| Crystal | Space group | Case | Functional | Remark | Result |
|---|---|---|---|---|---|
| α-cristobalite SiO₂(101) surface with 4.9 single silanol groups per nm² | - | band of the O-H stretch of weakly hydrogen-bonded OH bonded to Si (one mode per cell) at the reacting site after the step O-H* + SiMe3(NC4H8) → O-SiMe2(NC4H8)* + CH4, 1.6 nm² cell | rev-vdW-DF2 | not checked against measurements; the product may have lower forms | infrared intensity (per cell, field normal to the surface) 5.6 km/mol |
| β-Si₃N₄(0001) surface terminated with 6.0 NH₂ and 6.0 NH per nm² | - | band of the twist of NH2 bonded to Hf and Si (mixed with the wag of NH2 bonded to Hf and Si; the higher in wavenumber of 2 such; one mode per cell) at the reacting site after the step N-HfCl2(NH2)* + NH3 → N-HfCl(NH2)2* + HCl (earlier: HfCl4 binds at N-H and loses Cl as HCl, then NH3 replaces the grafted group's Cl with NH2, releasing HCl), 1.5 nm² cell | r2SCAN+rVV10 | not checked against measurements; the product may have lower forms | infrared intensity (per cell, field normal to the surface) 12 km/mol |
| 4H-SiC | P63mc | Zn on Si's site, on the hexagonal site of Si, net spin 1 μB at charge -1 and 0 μB at charge -2 | r2SCAN | such barriers missed their lab check, and real ones can be far lower | classical capture barrier from the configuration-coordinate curves (electron capture at charge -1) 1.00 eV; Marcus capture barrier (electron capture at charge -1) 1.71 eV; Marcus capture barrier (hole capture at charge -2) 0.48 eV |
| the reactant complex of the gas-phase abstraction Ru(MeCp)2 + H → Ru(cyclo[C(CH2)CHCHCHCH])(MeCp) + H2 | - | doublet | r2SCAN-D4//ωB97X-D3(BJ) | not checked against measurements | enthalpy at 298 K relative to the separated reactants -1.4 kJ/mol |
| α-gallium mononitride | - | (Hᵢ + Sn_Ga) complex, net spin 1 μB at charge +1 and 0 μB at charge 0, in a metastable form at charge 0 | HISS | one charge is never the lowest (negative U); such values missed their lab check | relaxation energy (charge +1, from the geometry of charge 0) 0.86 eV; Huang Rhys factor (charge +1, from the geometry of charge 0) 21; effective phonon energy (charge +1, along the +1/0 configuration coordinate) 37 meV; relaxation energy (charge 0, from the geometry of charge +1) 0.92 eV; Huang Rhys factor (charge 0, from the geometry of charge +1) 21; effective phonon energy (charge 0, along the +1/0 configuration coordinate) 39 meV |
| amorphous In-Ga-Zn-O (In:Ga:Zn = 3:2:1) | - | In atom (bonded to 7 O; 3.88 Å from the defect) at an O vacancy holding one H (charge +1; as H on metal; the missing O was bonded to 1 In, 2 Ga and 1 Zn; nearest metals Ga at 1.8 Å, In at 2.0 Å, Ga at 2.6 Å, Zn at 3.1 Å and Ga at 3.2 Å) | LAK on r2SCAN geometries | such values missed their lab check, which had only other elements; a learned potential made the glass; the sign means little, as η is near 1 | quadrupole coupling C_Q of ¹¹⁵In -259 MHz |
| amorphous indium zinc oxide with an atomic In:Zn ratio of 5:1 | - | O atom (bonded to 2 In and 1 Zn; to 3 In and 1 Zn without the defect; 3.14 Å from the defect) at interstitial H (charge -1; as a hydroxyl; nearest metals In at 2.4 Å, Zn at 2.5 Å, In at 2.7 Å, In at 2.9 Å and In at 2.9 Å) | HSE06 on r2SCAN geometries | such values missed their lab check; a learned potential made the glass; it may ionize in a larger cell; metals trap two of the electrons, and in HSE06 such forms are almost never as stable as charge +1 | quadrupole coupling C_Q of ¹⁷O 3.72 MHz |
| amorphous indium gallium oxide with an atomic In:Ga ratio of 1:5 | - | Ga atom (bonded to 4 O; 2.90 Å from the defect) at an O vacancy (charge +2; the missing O was bonded to 1 In and 2 Ga; nearest metals Ga at 2.2 Å, In at 2.3 Å, Ga at 2.7 Å, Ga at 2.9 Å and Ga at 3.3 Å) | r2SCAN | such values missed their lab check; a learned potential made the glass | quadrupole coupling C_Q of ⁷¹Ga 27.7 MHz; field-gradient asymmetry η 0.79 |
| adsorbate-free Pt(111) surface | - | ordered monolayer of the phosphonic acid C6H2F5O3P (R-PO(OH)2 → RPO3H* + ½ H2, R = pentafluorophenyl), 3.75 molecules per nm², 2 per cell | rev-vdW-DF2 | includes a rearrangement of the surface | mean number of bonds to the surface 2 per molecule; mean bond length from the molecule's O to the surface's Pt 2.22 Å |
| zinc blende AlN co-doped with 8.33% Sr and 8.33% Ti on the cation sites | - | stress-free, one quasi-random Al40Sr4Ti4N48 cell | HSE06 on r2SCAN+rVV10 geometries | not checked against measurements | highest filled level relative to the wurtzite phase's (aligned at the anions) 0.04 eV; lowest empty level relative to the wurtzite phase's (aligned at the anions) -0.04 eV |
| homogeneous gas reaction in which SiBr₄ and GeH₄ swap ligands to yield SiHBr₃ and GeH₃Br | - | - | ωB97M-V//ωB97X-D3(BJ) | not checked against measurements | activation enthalpy at 298 K (from separated reactants, singlet path) 192.5 kJ/mol |
| Ti₂CN | No. 141 | Ge_C, an ordered alloy | optB86b-vdW on r2SCAN geometries | not checked against measurements | solution energy (against bulk Ge and diamond) 4.59 eV |
| amorphous In-Ga-Zn oxide (In:Ga:Zn = 1:3:6) | - | O atom (neighbours Zn at 1.95 Å (which has 4 O), Zn at 1.99 Å (4 O), Zn at 2.01 Å (4 O), Zn at 2.11 Å (4 O)), defect-free, quenched sample 6, 1 eV broadening, energy scale calibrated to ZnO's measured peak | r2SCAN with half a core hole | such values missed their lab check; a learned potential made the glass | onset of the O K-edge absorption (where the cross-section reaches 0.25 Mb) 531.97 eV; centroid of the O K-edge absorption (over 528 to 548 eV) 538.67 eV; peak energy of the O K-edge absorption (1st of 3 peaks) 534.5 eV; peak energy of the O K-edge absorption (2nd of 3 peaks) 536.7 eV; peak energy of the O K-edge absorption (3rd of 3 peaks) 546.1 eV |
| RuF₅* → RuF₄* + F* reaction on CH₃-precovered (7.2 CH₃/nm²) RuSi(110) of CsCl type with Ru/Si termination | - | 0.97 nm² cell | RPBE//rev-vdW-DF2 | the surface itself rearranges; the layer rearranges into a higher form than its reference, and a lower one may exist; the saddle has no imaginary mode on a rigid slab; the saddle is mainly another motion than the bond's breaking | activation barrier from the adsorbed reactant 0.47 eV |
| homogeneous gas reaction in which Si(OCH₃)₄ and Zn(C₂H₅)₂ swap ligands to yield Si(CH₂CH₃)(OCH₃)₃ and Zn(C₂H₅)(CH₃O) | - | - | ωB97M-V//ωB97X-D3(BJ) | - | Eckart tunneling factor at the highest transition state (100 °C) 1; Eckart tunneling factor at the highest transition state (200 °C) 1; Eckart tunneling factor at the highest transition state (300 °C) 1; Eckart tunneling factor at the highest transition state (400 °C) 1 |
| 2H-phase WSe₂ (P63/mmc) with 1.56% Br-for-Se substitution (dopant concentration 5.0×10²⁰ cm⁻³) | - | bulk layered crystal, periodic array of neutral dopants, at the undoped r2SCAN+rVV10 lattice, no spin-orbit coupling | LAK on r2SCAN+rVV10 geometries | the same calculation in HSE06 missed its lab check | calculated change in the band gap on doping (between the host-like band edges) -0.044 eV |
| bare Al(111) slab | - | surface Al atom (bonded to 8 Al, and to Ru of the adsorbate; 0.2 Å above the adsorbate-free surface's top heavy atom) beside the adsorbed product of the step RuCp2 → Ru(C5H5)* + C5H5*, coverage 0.91 per nm² | RPBE ΔSCF on r2SCAN+rVV10 geometries | its lab check passed, but had no case like this; the product may have lower forms | core-level Al 2p3/2 binding energy (from the Fermi level, calibrated to one measured line) 72.82 eV; core-level Al 2p3/2 binding-energy shift (relative to the substrate's own line) 0.17 eV |
| layer of (100)-oriented o-HfO₂ with an amorphous SiO₂ underlayer | - | interstitial H (charge -1; 1.1 Å into the orthorhombic HfO2 from the interface; nearest its centre are H at 0.0 Å, Hf at 2.0 Å and Hf at 2.0 Å) in a stack | PBEsol on HSE06 geometries | atoms' shifts narrowly missed their lab check; one small model of the interface | initial-state O 1s binding-energy shift caused by the defect (one atom 2.5 Å from the defect's centre, the higher in value of 2 sorts there) -0.04 eV; initial-state O 1s binding-energy shift caused by the defect (one atom 2.6 Å from the defect's centre) -0.17 eV; initial-state Hf 4f binding-energy shift caused by the defect (one atom 2.7 Å from the defect's centre) -0.25 eV; initial-state O 1s binding-energy shift caused by the defect (one atom 2.8 Å from the defect's centre) -0.30 eV; initial-state O 1s binding-energy shift caused by the defect (one atom 2.9 Å from the defect's centre) -0.23 eV; initial-state Hf 4f binding-energy shift caused by the defect (one atom 3.0 Å from the defect's centre) -0.20 eV |
| HfZrO4 | Pc | Al on Hf's site next to Y on Hf's site, polar orthorhombic phase, Hf and Zr in alternate (001) planes, charge -2, atom: O with 1 Al at 2.00 Å, 2 Zr at 2.08 to 2.22 Å and 1 Y at 2.45 Å, 2.0 Å from the defect | r2SCAN ΔSCF | such values missed their lab check | core-level O 1s binding-energy shift (relative to the same site in the perfect crystal) -0.70 eV; core-level O 1s binding-energy shift (relative to the mean over O's sites in the perfect crystal) -0.47 eV; initial-state part of the O 1s shift (relative to the same site in the perfect crystal) -0.73 eV; final-state (screening) part of the O 1s shift (relative to the same site in the perfect crystal) 0.03 eV |
| reaction Rh(CH₂CHCH₂)(CO)₂* → Rh(CO)₂* + CH₂CHCH₂* on Al/Rh-terminated RhAl(110) precovered with 4.0 C₂H₅ per nm² | - | 1.01 nm² cell | optB88-vdW//rev-vdW-DF2 | the same calculation in rev-vdW-DF2 missed its lab check on clean surfaces' barriers; DFT didn't follow the whole path | energy of the transition state relative to the gas-phase reactant -0.96 eV; energy of the transition state less that on the clean surface, both relative to the gas 1.42 eV |
| polar o-HfO₂ co-doped with cation-site Al (3.12%) and anion-site H (1.56%) | - | stress-free, one quasi-random Hf31AlO63H cell, lowest unconstrained path found for polarization reversal in 32 formula units | r2SCAN | not checked against measurements | switching barrier 65.4 meV per formula unit |
| trisilylamine adsorbed on Ge(100)-(2×1), with one Cl on each dimer atom | - | coverage 0.78 per nm², reacted: split into Si3NH8Cl (with Cl from the surface, unbound) and H (on Ge), 1 Si-H bond opened | RPBE-D3//r2SCAN+rVV10 | not checked against measurements; other products may be lower | reactive adsorption energy from the gas (negative if exothermic) -0.77 eV |
| amorphous In-Ga-Zn-O (In:Ga:Zn = 10:1:1) | - | O atom (bonded to 4 In; to 3 In without the defect; 3.98 Å from the defect) at an O vacancy with one H 3.6 Å away (charge -1; as H on metal; the missing O was bonded to 3 In and 1 Zn; the metals nearest to the vacant site are In at 1.7 Å, In at 2.0 Å, In at 2.3 Å, In at 3.5 Å and In at 3.9 Å) | LAK on r2SCAN geometries | such values missed their lab check; a learned potential made the glass; it may ionize in a larger cell; metals trap two of the electrons, and in HSE06 such forms are almost never as stable as charge +1 | quadrupole coupling C_Q of ¹⁷O 2.15 MHz |
| originally adsorbate-free Si(111) in the (2×2) adatom/rest-atom reconstruction, with 19.5 F nm⁻² added by adsorption | - | removal of one surface atom as SiF4(g), 1.53 nm² cell | rev-vdW-DF2//r2SCAN+rVV10 | not checked against measurements; a rebuilt layer, which a real surface needn't reach; an upper bound | removal energy (at the easiest site found, with any ligands taken from the surface) 1.27 eV |
| TiSi2 | Fddd | Ar trapped at a vacancy of Si, Ar next to 5 Ti and 9 Si | r2SCAN | - | shortest Ar-Ti distance 2.58 Å; shortest Ar-Si distance 2.81 Å; distance of Ar from the nearest ideal Si site (a vacated one) 0.07 Å |
| monoclinic ZrO2 | P21/c | Pt on Zr's site, net spin 1 μB at charge +1 and 0 μB at charge 0 | HSE06 | - | transition level above valence band (+1/0) 0.89 eV; transition level below conduction band (+1/0) 4.40 eV |
| W substituting for Al at the coincidence interface of Al3Sc(111) with N-terminated TiN(111) | - | one solute atom per 0.87 nm², matched at 1:4 surface cells, rotated by 0°, TiN strained by -3.4% and -3.4% | PBEsol | the same calculation in r2SCAN missed its lab check; an idealized interface, with no sites tried inside the TiN; a lower, rearranged form isn't counted; the conductor would break within itself first | Rice-Wang change in the work of separation per solute atom (negative if embrittling) (solute on the Al3Sc fracture surface) 0.24 eV |
| dissociation of adsorbed AlCl₃ into adsorbed AlCl₂ and Cl on AlCl-precovered Ir(111) (4.8 AlCl per nm²) | - | 1.03 nm² cell | RPBE//rev-vdW-DF2 | an adsorbed state may be short-lived | activation barrier from the adsorbed reactant 0.40 eV |
| elemental rhodium | No. 225 | random substitution of rhodium by silver, 2.9 per 100 lattice sites | PBEsol | - | density 12.6 g/cm³; volume change from the perfect crystal with as many sites (uncertain by 0.5 points or more) 0.6 % |
| Al(CH₃)₃* + CuI* -> Al(CH₃)₃I* + Cu* on Al/Cu-terminated θ CuAl₂ (101) | - | - | optB88-vdW//rev-vdW-DF2 | the same calculation in rev-vdW-DF2 missed its lab check; the surface itself rearranges; no saddle was found on the path; further bonds break past the saddle; the top lies below the separated reactants or products | energy of the proposed path's top above the separately adsorbed reactants 0.02 eV |
| hexagonal lanthanum sesquioxide | No. 164 | (Zr_La + N_O) complex, charge 0, at a 4-fold site of O, C3v symmetry, local vibrational mode: the highest of 2, mainly a stretch of Zr-N | HSE06 at r2SCAN's lattice | its lab check passed, but had no case like this | harmonic wavenumber 752 cm-1 |
| wurtzite aluminium nitride | No. 186 | (Ti_Al + Sc_Al) complex, charge -1, spin 1, about Cs symmetry, nucleus: Al with 4 N at 1.84 to 1.90 Å, 3.18 Å from the atom with the most spin, mean of 2 alike | HSE06 | the isotropic part lacks core polarization | principal ²⁷Al hyperfine value (smallest in size) 9.07 MHz; principal ²⁷Al hyperfine value (middle in size) 9.59 MHz; principal ²⁷Al hyperfine value (largest in size) 11.6 MHz |